Formula  Symmetry  Functional  Calculated smallest direct band-gap energy Eg,dir [eV]
CaRuSiSe5  P21, No. 4  r²SCAN  0.75